compound  symmetry  system  method  result
HfZr2Rh4As4  Pm, #6  -  r2SCAN meta-GGA  ΔEf -0.9 eV per atom
Cs2Li2SiSe4  P-1, #2  -  r²SCAN+rVV10  mean Bader basin volume V_Bader of Cs 39.0 Å³; mean Bader basin volume V_Bader of Li 3.7 Å³; mean Bader basin volume V_Bader of Si 8.4 Å³; mean Bader basin volume V_Bader of Se 42.2 Å³
Cs2LiPdF6  C2/m, #12  -  r2SCAN meta-GGA  ΔEf -2.5 eV per atom
CsCuZnS2  Cmme  -  r²SCAN+rVV10  absolute value of the nuclear quadrupole coupling constant of copper 59.9 MHz; highest Cu NQR frequency 30.4 MHz; Vzz at the Zn nucleus 1.13 ×10²¹ V/m²; ηQ(Zn) 0.65; absolute value of the nuclear quadrupole coupling constant of zinc 3.34 MHz; highest Zn NQR frequency 0.937 MHz
calcium iridate  R-3c, #167  -  r2SCAN meta-GGA  total spin magnetization with SOC 0.49 μB per formula unit
La2PtCu3Al4  P-4m2  -  r2SCAN meta-GGA  Vzz at the La nucleus 3.82 ×10²¹ V/m²; ηQ(La) 0.47; absolute value of the nuclear quadrupole coupling constant of lanthanum 19.0 MHz; highest La NQR frequency 3.98 MHz
Y5Pd4Si6  Immm, #71  -  r2SCAN meta-GGA  bulk resistivity times mean free path along the axis where the product is largest 73.4 ×10⁻¹⁶ Ω m²
C14H12MnN2O4S  P-1, #2  -  HSE06 hybrid DFT  theoretical energy band gap 3.0 eV
C10H8Cl3N3OS  P-1  -  r²SCAN+rVV10  nearest-neighbour C–H distance 1.09 Å; nearest-neighbour C–N distance 1.32 Å; shortest C–C bond length 1.38 Å; nearest-neighbour C–O distance 1.42 Å; nearest-neighbour N–S distance 1.60 Å; nearest-neighbour C–Cl distance 1.70 Å
Cu2HgGeSe2S2  C2, #5  -  r2SCAN meta-GGA  Vzz at the Cu nucleus -1.80 ×10²¹ V/m²; ηQ(Cu) 0.54; absolute value of the nuclear quadrupole coupling constant of copper 9.57 MHz; highest Cu NQR frequency 5.01 MHz; Vzz at the Ge nucleus -0.96 ×10²¹ V/m²; ηQ(Ge) 0.14
TmNiSn  Pnma, #62  -  r2SCAN meta-GGA  volume-specific absorption cross-section σ_abs/V of a small sphere in H₂O (400–700 nm) 17 μm²/μm³; volume-specific absorption cross-section σ_abs/V of a small sphere in H₂O (700–1350 nm) 6.8 μm²/μm³
Cs2RbAuF6  Fm-3m, #225  -  r2SCAN meta-GGA  m*_DOS (electrons) 31 m_e; conduction band effective density of states Nc at room temperature 4.4e+21 cm^-3; splitting between the lowest CB and the next like-spin CB 0.00 eV; mh* (DOS) 38 m_e; NV (300 K) 5.9e+21 cm^-3; E(VB) − E(VB−1) in the spin channel of the valence-band maximum 0.00 eV
K2Mg(H2P2O7)2·2H2O  P-1, #2  -  r2SCAN meta-GGA  CBM effective mass 0.53 m_e
Au2PdGa  Fmmm, #69  -  r2SCAN meta-GGA  CIELAB lightness L* 81; color coordinate a* 3; b* 6; metric chroma C*ab 6
CaAgSb  F-43m, #216  -  HSE06 hybrid DFT  theoretical smallest direct band-gap energy Eg,dir 0.90 eV; theoretical Eg^SOC 0.36 eV; theoretical spin-orbit-corrected direct band-gap energy 0.70 eV
ZnMoF6  P-31c, #163  -  r²SCAN+U  Vzz at the Zn nucleus -1.29 ×10²¹ V/m²; ηQ(Zn) 0.00; absolute value of the nuclear quadrupole coupling constant of zinc 3.80 MHz; highest Zn NQR frequency 1.14 MHz; Vzz at the Mo nucleus 16.9 ×10²¹ V/m²; ηQ(Mo) 0.00
LaMnSe3  Pnma, #62  -  r2SCAN meta-GGA  atomic volume 23 A^3/atom
Nb3B2S  P63/mmc, #194  -  r2SCAN meta-GGA  nearest-neighbour Nb–B distance 2.25 Å; nearest-neighbour Nb–S distance 2.60 Å
HfNiSb  F-43m, #216  -  r2SCAN meta-GGA  Sb 5p PDOS per atom integrated over occupied states 3.7; EF-referenced center of mass of the occupied Sb 5p partial DOS -5.01 eV
V5MnRu6  Cmmm, #65  Mössbauer hyperfine parameters of 99Ru  r2SCAN meta-GGA  average Mössbauer isomer shift (IS) referenced to ruthenium metal 0.04 mm/s
PbY2I2  P-3m1, #164  -  r²SCAN+rVV10  Pb 6s PDOS per atom integrated over occupied states 1.5; occupied Pb 6s band centre relative to the VBM -8.52 eV; Pb 6p PDOS per atom integrated over occupied states 3.3; occupied Pb 6p band centre relative to the VBM -1.42 eV; Y 4d PDOS per atom integrated over occupied states 1.9; I 5p PDOS per atom integrated over occupied states 5.3
BaLa4In5  P4/mmm, #123  -  r2SCAN meta-GGA  imaginary part of the dielectric constant due to interband transitions at 3 eV 8.3; imaginary part of the dielectric constant due to interband transitions at 5 eV 5.2
YNiPb  Pnma, #62  -  r2SCAN meta-GGA  Vzz at the Y nucleus -1.35 ×10²¹ V/m²; ηQ(Y) 0.59; Vzz at the Ni nucleus 2.24 ×10²¹ V/m²; ηQ(Ni) 0.72; absolute value of the nuclear quadrupole coupling constant of nickel 8.76 MHz; highest Ni NQR frequency 4.74 MHz
Mg4AgAu15  P4/mmm, #123  -  r2SCAN meta-GGA  volume-specific absorption cross-section σ_abs/V of a small sphere in H₂O (400–700 nm) 27 μm²/μm³; volume-specific absorption cross-section σ_abs/V of a small sphere in H₂O (700–1350 nm) 1.3 μm²/μm³